Q: What does HSE06@PBE give for Sr2ZrSnO6 in Amm2?
A: The calculated smallest direct gap is 4.760 eV.